First-principles data

Q: What does DD-PBE0 on HSE06 geometries give for N on P's site next to a vacancy of P in zinc-blende GaP in F-43m (charge 0, spin 1/2, about C1 symmetry, nucleus: P with 4 Ga at 2.35 to 2.45 Å, 2.45 Å from the atom with the most spin) (remark: this charge is never the stable one; the isotropic part lacks core polarization)?
A: The isotropic ³¹P hyperfine coupling constant is 149 MHz and the ³¹P dipolar HFC A_dip (A∥ = A_iso + 2A_dip) is 18.1 MHz.

Q: What does HSE give for a La dopant on a Hf site next to a P dopant on a Si site in zircon-type HfSiO4 (charge +1, spin 1/2, about C2v symmetry, nucleus: P with 4 O at 1.53 to 1.54 Å, part of the defect, 5.31 Å from the atom with the most spin) (remark: the isotropic part lacks core polarization)?
A: The isotropic ³¹P hyperfine coupling constant is -0.11 MHz and the ³¹P dipolar HFC A_dip (A∥ = A_iso + 2A_dip) is -0.18 MHz.

Q: What does HSE give for a Mg dopant on an In site next to a missing P atom in zinc-blende InP in F-43m, No. 216 (charge +1, spin 1/2, about C3v symmetry, nucleus: P with 4 In at 2.55 to 2.56 Å, 6.31 Å from the atom with the most spin, mean of 6 alike) (remark: this charge is never the stable one; the isotropic part lacks core polarization)?
A: The isotropic ³¹P hyperfine coupling constant is 13.7 MHz and the ³¹P dipolar HFC A_dip (A∥ = A_iso + 2A_dip) is 1.21 MHz.